[HSEsol] tetragonal CuThPO(100) slab [P4/nmm], 3.9 Å thin film: electron affinity χ = 3.69 eV
[HSE] tetragonal Ga2Sr3O6(101) slab [I4/mmm], 3.8 Å thin film: electron affinity χ = 2.65 eV
[DFT-LDA] tetragonal Tl2BeGeTe4(001) slab [I-42m], 16.4 Å thin film: electron affinity χ = 4.69 eV
[r2SCAN+D3(BJ)-ATM] trigonal Sn2Ca6O(10-10) slab [P-3m1], 11.9 Å thin film: electron affinity χ = 3.31 eV
[r2SCAN+D3(BJ)] rhombohedral indium monosulfide [R-3m], freestanding sheet, 2-layer-thick film: electron affinity χ = 4.58 eV
[revTPSS] orthorhombic Ag2SiSe3(100) slab [Cmc21], 18.0 Å thin film: electron affinity χ = 4.20 eV
[rVV10] orthorhombic PtOF2 [Pca21], freestanding sheet, 2-layer-thick film: electron affinity χ = 8.53 eV
[r²SCAN] Zn2Ge3O8, slab model of the (100) surface, around 10 Å in thickness, indices relative to the ordered structure's axes, outermost Zn exchanged for Mg: electron affinity χ = 2.07 eV
[N12-SX] monoclinic Mo2S3Te [P2/m], freestanding sheet, 2-layer-thick film: electron affinity χ = 3.21 eV
[HISS] monoclinic AlGa4N3P2(100) slab [C2], 3.8 Å thin film: electron affinity χ = 4.70 eV
[N12] tetragonal SnGe2(001) slab [I41/amd], d_slab = 9.0 Å, hydrogen termination: electron affinity χ = 3.84 eV
[r²SCAN] tetragonal Rb2TeO2F4(101) slab [I4/m], 10.2 Å thin film: electron affinity χ = 2.50 eV
[GGA-PBEsol] rhombohedral MnSrF6(11-20) slab [R-3m], 3.6 Å thin film: electron affinity χ = 5.44 eV
[AM05] orthorhombic Zn2MgTe3(110) slab [C2221], 11.8 Å thin film: electron affinity χ = 3.39 eV
[HSE] MgAg2GeS4 [I-4], (100) surface, 5.6 Å film: electron affinity χ = 3.51 eV
[BEEF-vdW] tetragonal BiLaO2Te(100) slab [I4mm], 8.1 Å thin film: electron affinity χ = 2.74 eV